Calculated properties

Formula	Symmetry	System	Theory	Calculated smallest direct gap [eV]
HfSSe	P3m1	-3% (0001) biaxial strain	HSE06+D3(BJ)	2.171